crystal	space group	system	functional	remark	result
TiSi	Pnma	randomly placed Si atoms on Ti sites, 12.0 per 100 lattice sites, or 24% of the Ti sites	DFT (PBEsol)	the lattice partly rebuilt itself on relaxing	density of states at the Fermi level 0.51 states/(eV atom)
niobium monoarsenide	I4_1md	unsupported (001) film with a thickness of 2.36 nm, made, 16 atomic layers thick, inequivalent surfaces, Nb termination on top	r2SCAN meta-GGA	magnetic here, unlike the bulk, perhaps spuriously	density of states at the Fermi level 0.218 states/(eV atom)
Co	P63/mmc	free-standing 0.61 nm diameter [2-1-10] nanowire, 7 atoms per repeat	r2SCAN on rescaled PBEsol geometries	-	density of states at the Fermi level 0.915 states/(eV atom)
tantalum monoarsenide	I4_1md	unsupported (100) film with a thickness of 1.21 nm, made, 7-layer slab	RPBE on rescaled r2SCAN geometries	functionals differ widely on its moments	density of states at the Fermi level 0.377 states/(eV atom)
molybdenum	Im-3m	unsupported (110) film with a thickness of 1.12 nm, made, 5 layers of atoms, upper face decorated with ordered hydrogen adatoms at an areal density of 7.1 nm⁻²	r2SCAN meta-GGA	-	density of states at the Fermi level (per atom of the conductor) 0.757 states/(eV atom)
Os	P63/mmc	free-standing 0.64 nm diameter [0001] nanowire, 10 atoms per repeat	r2SCAN meta-GGA	magnetic here, unlike the bulk, perhaps spuriously; functionals differ widely on its moments	density of states at the Fermi level 0.765 states/(eV atom)
Ru2Al3	I4/mmm	Al randomly substituted for Ru, 3.0 defects per 100 lattice sites, i.e. 8% of the Ru sublattice	r2SCAN on PBEsol geometries	-	density of states at the Fermi level 0.26 states/(eV atom)
amorphous Ta45Al30C25	-	melt-quenched	LDA on PBEsol geometries	some light atoms bonded to each other; a learned potential made the glass	density of states at the Fermi level 0.43 states/(eV atom)
Al2Y	Fd-3m	random distribution of yttrium vacancies, 5.9 defects per 100 lattice sites, i.e. 18% of the Y sublattice	DFT (PBEsol)	-	density of states at the Fermi level 0.51 states/(eV atom)
trimolybdenum silicide	Pm-3n	Si randomly substituted for Mo, 12.0 defects per 100 lattice sites, i.e. 16% of the Mo sublattice	DFT (PBEsol)	-	density of states at the Fermi level 0.53 states/(eV atom)
moly disilicide	I4/mmm	Mo randomly substituted for Si, 5.8 defects per 100 lattice sites, i.e. 9% of the Si sublattice	DFT (PBEsol)	run without spin, though such a defect may be magnetic	density of states at the Fermi level 0.26 states/(eV atom)
titanium(III) nitride	Fm-3m	Cl randomly substituted for N, 5.8 defects per 100 lattice sites, i.e. 12% of the N sublattice	DFT (PBEsol)	-	density of states at the Fermi level 0.46 states/(eV atom)
cobalt disilicide	Fm-3m	unsupported (111) film with a thickness of 1.84 nm, made, 18-atomic-layer slab, Si-terminated on both sides, unrelaxed spacing of 0.77 Å to the subsurface Co layer, ordered F adlayer of 8.2 atoms/nm² on the top surface	r2SCAN meta-GGA	partly reconstructed from the ideal cut	density of states at the Fermi level (per atom of the conductor) 0.389 states/(eV atom)
PtAl	P2_13	free-standing [100] nanowire (d = 1.2 nm), 38 atoms per unit cell, composition Al19Pt19	RPBE on rescaled r2SCAN geometries	-	density of states at the Fermi level 0.384 states/(eV atom)
Ti3Al in the amorphous state	-	melt-and-quench method	r2SCAN on PBEsol geometries	a learned potential made the glass	density of states at the Fermi level 1.1 states/(eV atom); energy above the P63/mmc crystal 0.207 eV/atom
copper	Fm-3m	unsupported (100) film with a thickness of 0.72 nm, made, 4 layers of atoms, upper face decorated with ordered fluorine adatoms at an areal density of 7.8 nm⁻²	r2SCAN meta-GGA	-	density of states at the Fermi level (per atom of the conductor) 0.266 states/(eV atom)
elemental rhodium	Fm-3m	unsupported (100) film with a thickness of 1.71 nm, made, 9-layer slab	PBEsol + non-self-consistent spin-orbit coupling on rescaled r2SCAN geometries	-	density of states at the Fermi level 1.33 states/(eV atom)
Mo65O35 in the amorphous state	-	melt-and-quench method	r2SCAN on PBEsol geometries	a learned potential made the glass	density of states at the Fermi level 0.50 states/(eV atom)
ruthenium monosilicide	Pm-3m	unsupported (110) film with a thickness of 0.41 nm, made, 2-layer slab	r2SCAN meta-GGA	-	density of states at the Fermi level 0.621 states/(eV atom)
IrAl	Pm-3m	free-standing 4.02 nm thick (110) film, 19 atomic layers	PBEsol + non-self-consistent spin-orbit coupling on rescaled r2SCAN geometries	-	density of states at the Fermi level 0.214 states/(eV atom)
Al5W	P6_322	random distribution of aluminum vacancies, 6.2 defects per 100 lattice sites, i.e. 8% of the Al sublattice	r2SCAN on PBEsol geometries	many defects may have changed form on relaxing	density of states at the Fermi level 0.34 states/(eV atom)
iridium	Fm-3m	random distribution of interstitial nitrogen, concentration of 12.0 per 100 host sites	r2SCAN on PBEsol geometries	-	density of states at the Fermi level 0.86 states/(eV atom)
rhodium aluminide	Pm-3m	free-standing [100] nanowire (d = 0.82 nm), 12 atoms per unit cell, composition Al6Rh6	r2SCAN meta-GGA	-	density of states at the Fermi level 0.463 states/(eV atom)
nickel monoaluminide	Pm-3m	free-standing [111] nanowire (d = 0.85 nm), 24 atoms per unit cell, composition Al12Ni12	RPBE on rescaled r2SCAN geometries	-	density of states at the Fermi level 0.547 states/(eV atom)
Al3Ti	I4/mmm	randomly placed interstitial O atoms, D022 structure, 6.2 per 100 lattice sites	DFT (PBEsol)	-	density of states at the Fermi level 0.46 states/(eV atom)
platinum	Fm-3m	free-standing [110] nanowire (d = 0.98 nm), 14 atoms per unit cell	DFT (PBEsol)	-	density of states at the Fermi level 1.23 states/(eV atom)
RhSi	P213	antisite disorder, long-range order parameter 0.75, where 1 is ordered and 0 random	r2SCAN on PBEsol geometries	the lattice partly rebuilt itself on relaxing; not fully relaxed	density of states at the Fermi level 0.30 states/(eV atom); energy above the perfect crystal 0.182 eV/atom
zirconium(III) nitride	Fm-3m	random distribution of zirconium vacancies, 2.9 defects per 100 lattice sites, i.e. 6% of the Zr sublattice	r2SCAN on PBEsol geometries	-	density of states at the Fermi level 0.29 states/(eV atom)
wolfram	Im-3m	Al randomly substituted for W, concentration of 12.0 per 100 host sites	DFT (PBEsol)	-	density of states at the Fermi level 0.48 states/(eV atom)
cobalt monoaluminide	Pm-3m	Al randomly substituted for Co, 2.8 defects per 100 lattice sites, i.e. 6% of the Co sublattice	DFT (PBEsol)	-	density of states at the Fermi level 0.51 states/(eV atom)
Nb	Im-3m	free-standing 1.15 nm thick (111) film, 12 atomic layers	PBEsol + non-self-consistent spin-orbit coupling on rescaled r2SCAN geometries	functionals differ widely on its moments	density of states at the Fermi level 1.10 states/(eV atom)
TaSi2 in the amorphous state	-	melt-and-quench method	DFT (PBEsol)	a learned potential made the glass	density of states at the Fermi level 0.40 states/(eV atom); energy above the P6222 crystal 0.404 eV/atom